Computed values

Within harmonic transition-state theory on rev-vdW-DF2, SiF2I2(a) → SiF2I(a) + I(a) on the Si-terminated (111) face of TiSi2, Strukturbericht C54 (remark: this method missed its lab check on barriers) is found to have a log10 of the forward rate constant in s⁻¹ at 200 °C of 10.9, a log10 of the forward rate constant in s⁻¹ at 300 °C of 11.2, a log10 of the forward rate constant in s⁻¹ at 400 °C of 11.4, a lg(k_rev/s⁻¹) at 300 °C, site-normalised, unit coverages of 1.1 and a reactive sticking coefficient at 300 °C (log10) of -2.2. cyclo[CH(SiH2)CHCHCHCH]* decomposition to (Cp)* and SiH2* over Si-terminated TiSi(210) (indexed with b < c < a) was studied in optB88-vdW//rev-vdW-DF2 (remark: not checked against measurements), where its reaction energy with each species adsorbed separately equals -0.55 eV. the dissociation of an isolated ZrF2(NH2) molecule into ZrF(NH2) and F⁻ upon capture of a free electron was studied in CCSD(T)//ωB97X-D3(BJ) (remark: not checked against measurements; a ground state's spin is unsure), where its thermochemical threshold at 0 K equals 3.73 eV. Within optB88-vdW//r²SCAN+rVV10, H2 adsorbed on a full inhibitor layer of CF3COOH (bound by CF3COOH + OH* → C2O2F3* + H2O; 0.7 per nm²) on methylated amorphous SiO2 with 2.8 Si-CH3/nm² and 1.4 OH/nm² (model of SiOCH) (slab cell with a surface area of 1.45 nm²) (remark: r2SCAN+rVV10 missed its lab check on layers' densities and losses; one patch of a glass that a learned potential made; the slab may have a lower form) is found to have an E_ads of the molecule (negative = bound) of -0.14 eV. the gas-phase dissociation SnMe3(CF3) → SnMe3 + CF3 was studied in ωB97M-V//ωB97X-D3(BJ) (remark: not checked against measurements), where its BDE(0 K) equals 3.13 eV. Within HSE06 on r²SCAN geometries, an O atom (bonded to 1 In, 1 Ga and 2 Zn at 1.89 to 2.23 Å) in non-crystalline InGaZnO4 formed by cooling at 3 kelvin per picosecond (no defects, quench #1) (remark: such values missed their lab check; a learned potential made the glass) is found to have a ¹⁷O quadrupole coupling constant (C_Q) of -2.15 MHz. Within r²SCAN on HSE06 geometries, the H_i–Vac_O complex in m-O2Zr (charge -2, spin 1/2, on the O site with 4 Zr at a mean 2.21 Å, about C1 symmetry, nucleus: Zr with 6 O at 2.11 to 2.29 Å, with the most spin) (remark: not checked against measurements) is found to have an e²qQ/h (⁹¹Zr) of -29.9 MHz. Within PBEsol + defect scattering theory, a Co_Cu center in tetragonal Al2Cu [I4/mcm] (remark: not checked against measurements) is found to have a direction-averaged residual resistivity per atomic percent in the dilute limit of 2.97 μΩ cm per at.%.